Calculated properties

Within r2SCAN+U, rocksalt MnO in #225 is found to have a largest atom-resolved magnetic moment of 4.25 μ_B, a Js of 0.00 T and a ferromagnetic stabilization energy relative to the lowest competing magnetic order of -71 meV per magnetic atom. In the lab, MnO (Fm-3m) shows an ordered moment of 4.58 μB (for Mn).

Within r2SCAN, NiIrO4 in Cmmm is found to have a largest atom-resolved magnetic moment of 1.48 μ_B, a Js of 0.00 T, a magnitude of the spin polarisation of the Fermi-level density of states of 0.00 % and a ferromagnetic stabilization energy relative to the lowest competing magnetic order of -18 meV per magnetic atom.